{"formula": "ScMnCo", "sg": "Amm2", "case": "+1% biaxial strain parallel to (100)", "xc": "PBE", "remark": "doubtful", "average DOS within approximately ±0.4 eV of the Fermi level [states/eV per atom]": 1.117, "spin polarization near the Fermi level [%]": -1.61, "max. atomic spin moment m_s [μ_B]": 2.289, "energy relative to the unstrained structure [meV per atom]": 1.897, "direction-averaged in-plane stress σ_ip (positive for tension) [GPa]": 2.087}
{"formula": "GaInAsBi", "sg": "Pmm2", "xc": "PBEsol", "Voigt–Reuss–Hill shear modulus [GPa]": 20.99, "Hill Young's modulus E_H [GPa]": 54.85}
{"formula": "Ti5C2N3", "sg": "R-3m", "case": "-1% biaxial strain parallel to (0001)", "xc": "PBEsol", "average DOS within approximately ±0.2 eV of the Fermi level [states/eV per atom]": 0.282, "energy relative to the unstrained structure [meV per atom]": 3.879, "direction-averaged in-plane stress σ_ip (positive for tension) [GPa]": -6.403}
{"formula": "As2CO5", "sg": "Imm2", "xc": "PBE+D3(BJ)", "atomic volume [Å^3/atom]": 11.6}